Calculated properties

Calculations on Pt(Mg) in MgZn3Se4 (P-43m) (ordered alloy) with DD-RSH-CAM yield a dNN(Pt–Se) at q = -2 of 2.42 Å and a Pt dopant offset from the lattice site at q = -2 of 0.71 Å. With DD-RSH-CAM, we obtain for Pt(Zn) in cubic ZnSe a dNN(Pt–Se) at q = +1 of 2.46 Å, a Pt dopant offset from the lattice site at q = +1 of 0.05 Å, a dNN(Pt–Se) at q = 0 of 2.46 Å, a Pt dopant offset from the lattice site at q = 0 of 0.31 Å, a dNN(Pt–Se) at q = -1 of 2.48 Å and a Pt dopant offset from the lattice site at q = -1 of 0.17 Å.